Formula & Space group & Case & Functional & Volume per atom [Å^3/atom] \\
\hline
ordered Ti0.5Hf0.5Cr2 & F-43m, No. 216 & - & LDA & 13 \\
Al2Sr3As4 & C2/c, No. 15 & +1.5% biaxial strain in the (100) plane & PET-OMat-S (machine-learned potential) & 28 \\